{"formula": "Sc2Co21B6 (scandium cobalt boride)", "sg": "Fm-3m", "xc": "r2SCAN meta-GGA", "theoretical band gap once filled with H [eV]": 0.00}